At the DFT-r2SCAN level, neutral oxygen at an interstitial site in Ti$_4$GaAlN$_2$ in P$\bar{6}$m2 (32-atom cell) shows a N(E) within ~0.4 eV of E$_F$ of 0.403 states/eV per atom.

At the DFT-HSE06 level, an oxygen-on-nitrogen substitution (site 2 of 3) in Nb$_2$Mo$_2$CN$_3$ in P2/m (1 in 12) shows a substitutional energy of -0.50 eV.